Calculated properties

Task: estimate the r²SCAN shifted to the HSE06 gap result for Rb4CdSi2O7 (P-1).
Answer: refractive index in the long-wavelength limit 1.60, ion-clamped dielectric constant 2.57, refractive index at 589 nm 1.62, static electronic birefringence 0.050, birefringence (λ = 589 nm) 0.055 and V-number 46

Task: estimate the r²SCAN+rVV10 shifted to the HSE06 gap result for C15H12ClNO2 (No. 5).
Answer: refractive index in the long-wavelength limit 1.76, ion-clamped dielectric constant 3.11, refractive index at 589 nm 1.81, static electronic birefringence 0.159, birefringence (λ = 589 nm) 0.177 and V-number 24

Task: estimate the r²SCAN shifted to the HSE06 gap result for SrBaSi (No. 62).
Answer: refractive index in the long-wavelength limit 3.85, ion-clamped dielectric constant 14.8, refractive index at 589 nm 3.61, static electronic birefringence 0.359, birefringence (λ = 589 nm) 0.911 and energy at which direct absorption first reaches 1 per micrometre 0.37 eV

Task: estimate the r²SCAN+rVV10 shifted to the HSE06 gap result for NaO2F2 (No. 2).
Answer: refractive index in the long-wavelength limit 2.20, ion-clamped dielectric constant 4.84, static electronic birefringence 1.723, birefringence (λ = 589 nm) 4.359, energy at which direct absorption first reaches 1 per micrometre 2.00 eV and calculated absorption onset relative to the band gap 0.02 eV

Q: What does r²SCAN+rVV10 shifted to the HSE06 gap give for C3H10N10O (No. 2)?
A: The refractive index in the long-wavelength limit is 1.72, the ion-clamped dielectric constant is 2.94, the refractive index at 589 nm is 1.75, the static electronic birefringence is 0.447, the birefringence (λ = 589 nm) is 0.498 and the V-number is 29.

Q: What does r²SCAN+rVV10 shifted to the HSE06 gap give for C10H16Cl4Se (No. 15)?
A: The refractive index in the long-wavelength limit is 1.79, the ion-clamped dielectric constant is 3.20, the refractive index at 589 nm is 1.83, the static electronic birefringence is 0.222, the birefringence (λ = 589 nm) is 0.264 and the V-number is 30.

Q: What does r²SCAN+U shifted to the HSE06 gap give for BaSrYWO6 (P-1)?
A: The refractive index in the long-wavelength limit is 2.20, the ion-clamped dielectric constant is 4.83, the refractive index at 589 nm is 2.37, the static electronic birefringence is 0.061, the birefringence (λ = 589 nm) is 0.827 and the energy at which direct absorption first reaches 1 per micrometre is 1.57 eV.

Q: What does r²SCAN+rVV10 shifted to the HSE06 gap give for C12H12ErNaO12 (No. 20)?
A: The refractive index in the long-wavelength limit is 1.68, the ion-clamped dielectric constant is 2.83, the refractive index at 589 nm is 1.72, the static electronic birefringence is 0.205, the birefringence (λ = 589 nm) is 0.243 and the V-number is 26.